Calculated properties

Task: estimate the r2SCAN result for Al at the Σ9 symmetric tilt grain boundary with [1-10] tilt axis and (221) habit plane in fcc Rh (one Rh atom replaced by solute per 0.87 nm² of GB, 3.6 Å from the boundary plane) (remark: this method missed its lab check).
Answer: impurity segregation energy with respect to the substitutional position in bulk Rh (negative = attractive) -0.09 eV